Calculated properties

methyl-terminated amorphous SiO2 with residual OH (2.8 Si-CH3 and 1.4 OH per nm²), a model of SiOCH, H2 adsorbed on a full inhibitor layer of bis(dimethylamino)dimethylsilane (bound by SiMe2(NMe2)2 + H* → SiC4H12N* + C2H7N; 0.7 per nm²), 1.45 nm² cell by transition-state theory on rev-vdW-DF2//r²SCAN+rVV10 (remark: r2SCAN+rVV10 missed its lab check on layers' densities and losses; one patch of a glass that a learned potential made; the slab may have a lower form) -> log10 k_des (k_des in s⁻¹) for desorption of the intact molecule at 150 °C 12.9, log10 k_des (k_des in s⁻¹) for desorption of the intact molecule at 250 °C 12.8, log10 k_des (k_des in s⁻¹) for desorption of the intact molecule at 350 °C 12.7, log10 k_des (k_des in s⁻¹) for desorption of the intact molecule at 450 °C 12.7